crystal	symmetry	functional	mean electron effective mass [m_e]
Nd₂WO₆	C2/c	DFT (r2SCAN)	3.70
HoHO	F-43m	DFT (r2SCAN)	0.63
Cs₃LuAs₂	Ibam	r2SCAN+rVV10	0.40
CaLaAuTe₃	P2₁/m	r2SCAN+rVV10	0.38
Sr₂V₂O₇	Cmc2₁	DFT (r2SCAN)	4.50
Tl₃VSe₄	I-43m	r2SCAN+rVV10	2.00
Sr₂ZrSnO₆	Fm-3m	DFT (r2SCAN)	0.40
CoInTeO₆	P312	r2SCAN+U	0.34
Tl2UCl5F	Cm	r2SCAN+rVV10	18.00
C₁₂H₂₂N₂O₂S₂	P-1	r2SCAN+rVV10	8.20
C₈H₆N₆O₅	P-1	r2SCAN+rVV10	5.30
NaNpOsO6	P-31c	DFT (r2SCAN)	9.50
Rb₂ZrS₄	Pbca	r2SCAN+rVV10	7.10
InCl3	C2/m	r2SCAN+rVV10	0.56
alpha-FeSO₄	-	r2SCAN+U	13.00
Rb₆SrCl₈	Fm-3m	r2SCAN+rVV10	0.47